DFT results

- HfTiN2 in C2/m, (100) surface, 4.6 Å film: DFT-LDA calculated band gap 0.00 eV
- Rb2AuCuTe2, (100) film, about 8 Å thick (on the ordered crystal's own axes), with Cs for the outermost Rb: r2SCAN meta-GGA calculated band gap 1.63 eV
- YAuAgAl in F-43m: r2SCAN meta-GGA calculated band gap 0.00 eV
- rock-salt YSe: DFT (PBEsol) calculated band gap 0.00 eV [measured: band gap = 0 eV (a metal, no gap)]
- CoCr2Se4(110) surface in No. 12, 10.2 Å film: HSE06 hybrid DFT calculated band gap 0.00 eV
- Hf2Rh6C(111) surface in No. 225, 9.2 Å film: HSE12 calculated band gap 0.00 eV
- PbS in No. 194: r2SCAN0 calculated band gap 1.08 eV [measured: PbS (NaCl type, Fm-3m): band gap = 0.42 eV]
- V11Pt in Immm, (001) surface, 18.7 Å film: HSEsol calculated band gap 0.00 eV
- In2Ga2AsSb3(11-20) surface in No. 156, 8.8 Å film: HSE06 hybrid DFT calculated band gap 1.51 eV
- KTaO3(11-20) surface in No. 148, 8.1 Å film: rev-vdW-DF2 calculated band gap 4.24 eV [measured: bulk KTaO3 (perovskite, Pm-3m): band gap = 3.5 eV (approximate)]
- BiAlO3 in Pcca: GW (G0W0 from r2SCAN) calculated band gap 3.66 eV
- MgSc2Ge2(101) surface in No. 127, 12.0 Å film: DFT (PBEsol) calculated band gap 0.00 eV